First-principles data

formula, space group, functional, density ρ [g/cc], mean nearest-neighbor separation [Å], lattice parameter a [Å], cell parameter along the c axis [Å], average distance d_avg from Ti to the 15 nearest atoms [Å]
Ti2CrSi2, P4/mbm, DFT (PBEsol), 4.914, 2.422, 6.264, 3.512, 2.877